HSE06 on r2SCAN geometries run on non-crystalline In-Ga oxide of metal composition In:Ga = 1:1, In atom (bonded to 6 O; 3.56 Å from the defect) at an O vacancy holding one H (charge -1; as H on metal; the missing O was bonded to 1 In and 3 Ga; nearest metals In at 1.5 Å, Ga at 1.7 Å, Ga at 2.1 Å, Ga at 2.7 Å and Ga at 3.0 Å) (remark: such values missed their lab check, which had only other elements; a learned potential made the glass; metals trap two of the electrons, and in HSE06 such forms are almost never as stable as charge +1; includes a lasting rearrangement of the glass) finished: ¹¹⁵In quadrupolar coupling constant C_Q = 181 MHz
LAK on r2SCAN geometries run on amorphous In-Ga-Zn oxide (In:Ga:Zn = 3:2:1), In atom (bonded to 6 O; 2.61 Å from the defect) at interstitial H (charge -1; as a hydroxyl; nearest metals In at 2.5 Å, In at 2.6 Å, Ga at 2.6 Å, In at 2.6 Å and In at 2.8 Å) (remark: such values missed their lab check, which had only other elements; a learned potential made the glass; it may ionize in a larger cell; metals trap two of the electrons, and in HSE06 such forms are almost never as stable as charge +1) finished: ¹¹⁵In quadrupolar coupling constant C_Q = 288 MHz